## aluminum (Al) in Fm-3m, interstitial oxygen atom paired with a substitutional phosphorus atom on the aluminum site, separated by 3.18 Å, 2 host atoms adjacent to both, 4 Al around O, 108-site supercell
RPBE on rescaled r²SCAN geometries results
remark: not checked against measurements; takes r2SCAN's k-mesh correction, which is too large for this functional
Eb (positive if bound): 0.117 eV

## single Al adatom on a pseudomorphic monolayer Al film on Cu(111)
r²SCAN+rVV10 results
remark: not checked against measurements; the adatom is metastable, as it's lower once it enters or rearranges the surface; it may sink or react before it hops; the adatom is partly embedded, or the surface buckles under it; the added element's arrangement is assumed
Ea for exchange with a surface atom: 0.056 eV

## amorphous 2:1:2 indium-gallium-zinc oxide, In atom (bonded to 6 O; to 5 O without the defect; 3.90 Å from the defect) at an O vacancy holding two H (charge 0; as two H on metals; the missing O was bonded to 2 In, 1 Ga and 1 Zn; nearest metals Zn at 1.9 Å, In at 2.2 Å, Ga at 2.3 Å, In at 2.6 Å and Zn at 3.1 Å)
LAK on r²SCAN geometries results
remark: such values missed their lab check, which had only other elements; a learned potential made the glass; includes a lasting rearrangement of the glass
quadrupole coupling constant C_Q of ¹¹⁵In: 199 MHz

## amorphous In-Ga oxide (In:Ga = 1:2), 48 Ga atoms, defect-free, quenched sample 2
r²SCAN with semicore states results
remark: such values missed their lab check; a learned potential made the glass
avg. ⁷¹Ga QCC magnitude (C_Q, all sites): 18.2 MHz
mean absolute ⁷¹Ga quadrupolar coupling constant C_Q over the 29 sites coordinated by 4 O atoms: 18.5 MHz
mean absolute ⁷¹Ga quadrupolar coupling constant C_Q over the 14 sites coordinated by 5 O atoms: 15.8 MHz
mean absolute ⁷¹Ga quadrupolar coupling constant C_Q over the 5 sites coordinated by 6 O atoms: 23.7 MHz

## thiophene adsorbed on TiN(111), with a full layer of O in the places of the next N, not dissociated, surface concentration 1.08E14 cm-2
vdW-DF2 results
remark: not checked against measurements; an idealized termination
E_ads (negative for stable adsorption): -0.43 eV

## the aqueous cleavage of the Si-O bond of Si(OH)3-OSi(OH)3 (a cluster model of SiO2) by water (helped by H3PO4), 3 further explicit waters, etchant at 1 mol/L, associative path
r²SCAN-D4/SMD//B3LYP-D4 results
remark: this method missed its lab check
free energy of the pre-reaction complex with respect to the isolated reactants at 25 °C: -12.7 kJ/mol
ΔG of TS1 for Si-O bond formation at 25 °C with respect to the separate reactants: 51.8 kJ/mol
ΔG of the first intermediate (adduct) vs. separated reactants at 25 °C: 44.9 kJ/mol
free energy of TS3 with respect to the isolated reactants at 25 °C for Si–O bond cleavage with 2 hydrogen transfers: 77.5 kJ/mol
Gibbs free energy change from the separated reactants to the product complex at 25 °C: 3.2 kJ/mol

## otherwise clean Si0.25Ge0.75(001)-2×1, strained to the lattice of Si (−3.0%), reaction H* + H* → H2(g) (recombinative desorption) at neighbouring atoms of two dimers in one row (Si-H and Si-H), 2.36 nm² cell
transition-state theory on rev-vdW-DF2//r²SCAN+rVV10 results
remark: r2SCAN+rVV10 missed its lab check on barriers; a state with two lone dangling bonds may have a lower, spin-polarized form; one random arrangement of the alloy
log10(k/s⁻¹) at 300 °C: -1.4
log10(k/s⁻¹) at 400 °C: 0.7
log10(k/s⁻¹) at 500 °C: 2.4

## Zr in P63/mmc, Bi on Zr's site at the I2 stacking fault on (0001)
DFT-r2SCAN results
d_min(Bi–X) at the site nearest the fault plane, X = any neighboring atom: 3.194 angstrom
nearest-neighbor distance of Bi far from the fault: 3.194 angstrom
ΔV_rel at a site remote from the fault plane: -0.5 Å^3

## the reaction HCl* → Cl* + H* on Si-terminated TaSi2(10-12)
r²SCAN+rVV10//rev-vdW-DF2 results
remark: the same calculation in rev-vdW-DF2 missed its lab check
intrinsic activation energy of the surface step, from the adsorbed reactant: 0.08 eV
transition-state energy relative to the gas-phase reactant: -0.16 eV

## reaction Rh(cod)Cp(g) + 69/2 H2O2(g) → Rh(s) + 13 CO2(g) + 43 H2O(g), cod: 1,5-cyclooctadiene
CCSD(T) with measured sublimation enthalpies results
enthalpy change of the reaction at 298 K: -114.70 eV

## gaseous RuClBr2, name: dibromochlororuthenium
ωB97M-V//ωB97X-D3(BJ) results
weight of Ru-centered 4d orbitals in the relaxed anion's excess-electron orbital: 84 %
weight of Ru-centered 5s orbitals in the relaxed anion's excess-electron orbital: 10 %
rms radius of the added electron's orbital at the anion equilibrium geometry: 1.2 angstrom

## uncovered, distorted (100) face of TaN in its cubic phase, S atom (in SH; bonded to H, and to 2 Ta of the surface) of reacted H2S (split into SH (on Ta) and H (on Ta)), coverage = 0.65/nm2
r²SCAN ΔSCF on r²SCAN+rVV10 geometries results
remark: not checked against measurements; the thin slab distorts; the surface is metastable, as it has a lower form; the slab is probably too thin, so it may be 0.4 eV off; other products may be lower
work-function-corrected S 2p3/2 binding energy shift vs. S with 2 bonded H neighbours in H2S vapour (Φ of the adsorbate-free surface added): -4.32 eV
initial-state contribution to ΔCEBE(S 2p3/2) w.r.t. S bonded to 2 H in an isolated H2S molecule, with the work function φ of the adsorbate-free slab added: -0.75 eV
relaxation contribution to the S 2p3/2 chemical shift relative to S bonded to 2 H in the free H2S molecule, after addition of the adsorbate-free substrate's work function: -3.57 eV

## reaction Ni(acac)* → Ni* + acac* on Al/Ni-terminated NiAl(110) precovered with 6.4 O per nm², 0.94 nm² cell, acac: acetylacetonate
r²SCAN+rVV10//rev-vdW-DF2 results
remark: this method puts whole depositions too far uphill; the surface itself rearranges; the search may have missed a lower arrangement of the layer
reaction energy with each species adsorbed separately: 0.51 eV

## clean a-InGaZnO4 slab, F atom (in a molecule with no bond to the surface; bonded to Cl; 2.0 Å above the adsorbate-free surface's top heavy atom) of intact adsorbed ClF3, coverage = 0.86/nm2
HSE06 ΔSCF on r²SCAN+rVV10 geometries results
remark: its lab check passed, but had no case like this; one small patch, and a learned potential made the glass; partly dissociated, with a bond stretched by over 18%; at best metastable, as a reacted form is lower; less sure, as electrons probably drifted into a level that the hole pulls down; a charge-transfer final state, so the main line may lie higher
F 1s binding energy (referenced to the vacuum level of the adsorbate-free surface, calibrated to one measured line): 690.81 eV

## Nb-doped InGaZnO4 (R3m, 11.1% of In sites substituted, 1.4×10²¹ cm⁻³), host crystal with unmixed Ga and Zn layers at its undoped r2SCAN lattice constants, regularly spaced neutral dopants on sites with mirror symmetry only, without spin-orbit effects
LAK on r²SCAN geometries results
remark: the same calculation in HSE06 missed its lab check; another form is close in energy, and other methods may prefer it
calculated change in Eg on adding as many electrons to the undoped host in jellium: 0.017 eV
upward shift of the absorption onset energy (pristine host, same electron density, uniform neutralising background): 1.343 eV
m*e,opt of the undoped host at matched carrier density with jellium compensation: 0.465 m_e
Drude plasma frequency of the pristine host with the same electron concentration and a uniform compensating background: 2.01 eV

## amorphous Ga-Zn oxide (Ga:Zn = 1:2), Zn atom (bonded to 4 O at 1.93 to 2.20 Å), defect-free, quenched sample 2
HSE06 on r²SCAN geometries results
remark: such values missed their lab check; a learned potential made the glass
⁶⁷Zn quadrupole coupling constant (C_Q): 30.2 MHz